compound & case & method & remark & result \\
\hline
H-terminated Si(111) (one H per surface Si atom) & reaction Si-H* + BCl3 → Si-BCl2* + HCl (ligand exchange on a hydrogen-ended surface), lateral cell size 1.15 nm² & transition-state theory on HSE06-D3(BJ)//r2SCAN+rVV10 with a ωB97M-V cluster correction & not checked against measurements & log10 of the first-order rate constant in s⁻¹ for barrier crossing from the adsorbed state at 300 °C -3.7; log10 of the first-order rate constant in s⁻¹ for barrier crossing from the adsorbed state at 400 °C -1.3 \\
hydrogen-terminated Ge(001)-2×1 surface & reaction H* + H* → H2(g) (recombinative desorption) at neighbouring atoms of two dimers in one row (Ge-H and Ge-H), lateral cell area of 2.56 nm² & transition-state theory on HSE06-D3(BJ)//r2SCAN+rVV10 with a ωB97M-V cluster correction & r2SCAN+rVV10 missed its lab check on barriers & log10 k (k in s⁻¹) at 300 °C -5.9; log10 k (k in s⁻¹) at 400 °C -3.1; log10 k (k in s⁻¹) at 500 °C -1.0 \\
H-covered Si(001)-2×1 & reaction Si2H6(g) + H* → Si2H5* + H2(g) (exchange with a surface group; the molecule's Si atom gives one of its own H atoms to the leaving group, and takes the surface's) at a surface Ge atom next to Ge, 2.36 nm² cell & transition-state theory on rev-vdW-DF2//r2SCAN+rVV10 & not checked against measurements & log₁₀ of the first-order rate constant for reaction from the adsorbed state, in s⁻¹, at 800 °C 4.4 \\
hydroxylated β-Ga₂O₃(010) with 5.8 terminal and 5.8 bridging OH/nm² & reaction O-H* + InEt3 → O-InEt2* + C2H6 (first ligand exchange), lateral cell area of 1.37 nm² & transition-state theory on r2SCAN+rVV10 & this method missed its lab check on barriers & log₁₀ of the first-order rate constant for reaction from the adsorbed state, in s⁻¹, at 100 °C 6.6; log₁₀ of the first-order rate constant for reaction from the adsorbed state, in s⁻¹, at 200 °C 7.8; log₁₀ of the first-order rate constant for reaction from the adsorbed state, in s⁻¹, at 300 °C 8.5; log₁₀ of the first-order rate constant for reaction from the adsorbed state, in s⁻¹, at 400 °C 9.1 \\
α-cristobalite SiO2(101) with 4.9 single silanols per nm² & reaction O-HfI3* + H2O → O-HfI2(OH)* + HI (co-reactant's ligand exchange; following O-H* + HfI4 → O-HfI3* + HI; the grafted Hf is bonded to one O and one OH of the surface), 1.63 nm² cell & transition-state theory on rev-vdW-DF2//r2SCAN+rVV10 & r2SCAN+rVV10 missed its lab check on barriers; the products lie above the transition state & log₁₀ of the first-order rate constant for reaction from the adsorbed state, in s⁻¹, at 400 °C 7.4 \\
β-Si3N4(0001) with 6.0 NH2 and 6.0 NH per nm² & reaction N-Hf(C5H5)(NMe2)2* + NH3 + NH3 → N-Hf(C5H5)(NH2)(NMe2)* + HNMe2 + NH3 (co-reactant's ligand exchange; following N-H* + HfCp(NMe2)3 → N-Hf(C5H5)(NMe2)2* + HNMe2; the grafted Hf is bonded to one NH of the surface), 1.50 nm² cell & transition-state theory on rev-vdW-DF2//r2SCAN+rVV10 & r2SCAN+rVV10 missed its lab check on barriers & log₁₀ of the first-order rate constant for reaction from the adsorbed state, in s⁻¹, at 100 °C 0.1; log₁₀ of the first-order rate constant for reaction from the adsorbed state, in s⁻¹, at 200 °C 2.3; log₁₀ of the first-order rate constant for reaction from the adsorbed state, in s⁻¹, at 300 °C 3.7; log₁₀ of the first-order rate constant for reaction from the adsorbed state, in s⁻¹, at 400 °C 4.6 \\
chlorine-terminated Ge(001)-2×1 surface & reaction C (second layer) + Ge (top layer) → C (top layer) + Ge (second layer) (direct exchange between the top two layers; the two bonded atoms swap places directly, with no adatom or vacancy to help), lateral cell area of 2.56 nm² & transition-state theory on rev-vdW-DF2//r2SCAN+rVV10 & not checked against measurements & log10 k (k in s⁻¹) at 300 °C -7.2; log10 k (k in s⁻¹) at 400 °C -4.2; log10 k (k in s⁻¹) at 500 °C -1.9 \\
clean (10-10) face of In₀.₂₅Ga₀.₇₅N & reaction NH3(g) → NH2* + H* (dissociative adsorption; NH2 goes to the Ga atom and H to the N atom) at two bonded surface atoms (bare Ga and bare N), lateral cell area of 1.39 nm² & transition-state theory on RPBE//r2SCAN+rVV10 & r2SCAN+rVV10 missed its lab check on barriers; one random arrangement of the alloy & log₁₀ of the first-order rate constant for reaction from the adsorbed state, in s⁻¹, at 700 °C 9.7; log₁₀ of the first-order rate constant for reaction from the adsorbed state, in s⁻¹, at 900 °C 10.3; log₁₀ of the first-order rate constant for reaction from the adsorbed state, in s⁻¹, at 1100 °C 10.7 \\
(0001) surface of GaN, hydrogen-terminated away from the reaction site & reaction AlCH3(g) + NH2* → NH(AlH(CH3))* (insertion in a surface bond) at a surface Ga atom, H adatoms at 0.75 per surface atom, one of them on an adjacent Ga, 1.05 nm² cell & transition-state theory on r2SCAN+rVV10 & not checked against measurements; a higher saddle may lie on the way; the surface rearranged as it relaxed & log₁₀ of the first-order rate constant for reaction from the adsorbed state, in s⁻¹, at 700 °C 3.4; log₁₀ of the first-order rate constant for reaction from the adsorbed state, in s⁻¹, at 900 °C 5.1; log₁₀ of the first-order rate constant for reaction from the adsorbed state, in s⁻¹, at 1100 °C 6.2 \\
pristine Pt(111) surface & reaction Mo(CO)6 → Mo(CO)5* + CO* (dissociative adsorption), lateral cell area of 1.07 nm² & transition-state theory on r2SCAN+rVV10 & this method missed its lab check on barriers; its electronic state is in doubt & log₁₀ of the first-order rate constant for reaction from the adsorbed state, in s⁻¹, at 100 °C 11.9 \\
Ti(0001) with a terrace I density of 0.8 per nm² & etch step *TiI2 + *I → TiI3(g) (the Ti is an adatom, and takes I from the terrace), A = 1.19 nm² per surface cell & transition-state theory on RPBE//r2SCAN+rVV10 & not checked against measurements; a higher saddle may lie on the way; its electronic state is in doubt; r2SCAN+rVV10's magnetism here may be an artefact; the products lie above the transition state & log10 k for crossing the barrier at 25 °C (k in s⁻¹) 10.4; log10 k for crossing the barrier at 250 °C (k in s⁻¹) 11.3; log10 k for crossing the barrier at 600 °C (k in s⁻¹) 11.7 \\
otherwise clean (110)-oriented GaAs surface & reaction H* + H* → H2(g) (recombinative desorption) at two bonded surface atoms (Ga-H and As-H), lateral cell area of 1.35 nm² & transition-state theory on r2SCAN+rVV10 & this method missed its lab check on barriers; a higher saddle may lie on the way & log10 k (k in s⁻¹) at 400 °C 3.3; log10 k (k in s⁻¹) at 550 °C 5.1; log10 k (k in s⁻¹) at 700 °C 6.4 \\